{"compound": "ZnSiAsP", "space_group": "I212121", "system": "temperature: 1000", "method": "PET-MAD", "CTE anisotropy Δα (max − min over a, b and c) between 300 K and 1000 K, from MD using a universal MLIP [ppm/K]": 2.9}